First-principles data

Task: estimate the hybrid DFT (HSE06) result for BaMo2O4 (space group Cmcm).
Answer: calculated electronic band gap 0.00 eV

Q: What does DFT (r2SCAN) give for HfNbCN (space group R3m)?
A: The calculated electronic band gap is 0.00 eV.